Simulation summary

When BaBrI (space group P3m1) is calculated with DFT-LDA, the volume per atom is 42.2 A^3/atom.

When LaLuAl$_2$O$_6$ (space group P4/mmm) (pressurized to 7.5 GPa) is calculated with r2SCAN meta-GGA, the lattice parameter a is 3.683 angstrom, the c-axis lattice parameter is 7.361 angstrom, the mass per unit volume is 7.712 g/cm^3, the nearest-neighbor distance averaged over all atoms is 1.980 angstrom, the shortest Lu–neighbor distance in the first coordination shell is 2.557 angstrom and the longest Lu–neighbour distance in the first coordination sphere is 2.605 angstrom.